First-principles data

formula	space group	case	functional	remark	result	lab value
(10-11) hcp hafnium surface	-	-	r²SCAN+rVV10	-	surface energy γ 2.18 J/m^2	-
Mn2Al2B	Cmcm	-	r2SCAN	-	density ρ 4.88 g/cm³; crystal binding energy relative to isolated atoms 4.26 eV atom⁻¹; density of states at the Fermi energy 0.405 per eV per atom	-
monoclinic Hf7As4	C2/m, #12	-	OFR2	-	density ρ 12.41 g/cm³	-
triclinic Te17Se12	P1, #1	-	HSE06 with spin-orbit coupling where it matters, averaged at 300 K, over all directions	-	HSE06 mean hole effective mass m_h* 0.93 m₀	-
orthorhombic NdCu6In6	Immm, #71	-	r2SCAN	-	mean atomic volume 17.7 Å3/atom	-
hexagonal CePd2Ga3	P6/mmm, #191	-	r2SCAN	the magnetic order is undecided	maximum local magnetic moment 0.90 μ_B; saturation magnetic polarisation J_s 0.00 T; magnitude of the spin polarization at the Fermi level 0.00 %; E(lowest non-FM order) − E(FM) -2 meV per magnetic atom	-
NaInS2	R-3m	-	QSGW with the vertex	-	vertex-corrected QSGW band gap 3.46 eV; minimum direct band gap from QSGW with vertex corrections 3.72 eV	band gap = 2.3 eV
chalcopyrite BeSiAs2	-	-	HSE06	-	theoretical E_g 1.64 eV	-
monoclinic bismuth diselenide	C2/m, #12	-	r²SCAN+D4	-	mean atomic volume 28.1 Å3/atom	-
cubic MgPd2Au	Fm-3m, #225	-	r2SCAN	-	total magnetic moment per atom 0.00 μB per atom	-
orthorhombic Nd2NCl2F	Ibam, #72	-	r2SCAN	-	formation energy -2.83 eV atom⁻¹	-
tetragonal HgZn16Be15Te32	I-4m2, #119	-	HSEsol	-	theoretical energy gap including spin-orbit interaction 2.17 eV; density ρ 5.64 g/cm³; E_compound − E_competing phases 23 meV atom⁻¹	-
Ga3O3(AsO4)	R3m	-	r²SCAN+rVV10	-	bulk modulus K 164 GPa	-
monoclinic Pd48AlP15	Cm, #8	-	r2SCAN	-	total magnetic moment per atom 0.00 μB per atom	-
orthorhombic La4ZnTe3	Cmmm, #65	slab: large	r2SCAN	−2.85 eV on another face	r2SCAN-calculated sulfur adsorption energy ΔE_S -3.13 eV	-
monoclinic Y4Ir2Pb5	P2/m, #10	-	r2SCAN	-	formation energy -0.64 eV atom⁻¹	-
calcium ferrite-type strontium indate	-	-	r2SCAN	-	density ρ 6.81 g/cm³; E_compound − E_competing phases -65 meV atom⁻¹; crystal binding energy relative to isolated atoms 4.79 eV atom⁻¹	-
monoclinic bismuth sulfate	C2/c, #15	-	r²SCAN+rVV10	-	density ρ 4.96 g/cm³; E_compound − E_competing phases -34 meV atom⁻¹; crystal binding energy relative to isolated atoms 4.37 eV atom⁻¹	Bi2(SO4)3 (phase not stated): density = 5.08 g/cm³
(211) tetragonal LiRh2Si2 surface	P4/mbm, #127	-	r2SCAN	-	surface energy γ 1.37 J/m^2	-
CaGa2As2O7	R32	-	r²SCAN+rVV10	-	formation energy -2.00 eV atom⁻¹	-
(010) monoclinic Mg2CdS3 surface	Cc, #9	atoms: as cut, against: GaAs	r²SCAN+rVV10	-	E_vac − E_VBM (semilocal DFT) 5.66 eV; electron affinity χ from a semilocal functional 2.58 eV	-
monoclinic MnZnAs	P21/m, #11	-	r2SCAN	-	density ρ 6.64 g/cm³; E_compound − E_competing phases 61 meV atom⁻¹; crystal binding energy relative to isolated atoms 2.77 eV atom⁻¹; density of states at the Fermi energy 0.28 per eV per atom	-
tetragonal NaZnAs	P4/nmm, #129	-	r²SCAN+rVV10	-	mean atomic volume 19.8 Å3/atom	-
tetragonal Y2Si3O3N4	P-421m, #113	-	DD-RSH-CAM with spin-orbit coupling	-	theoretical E_g 5.03 eV	-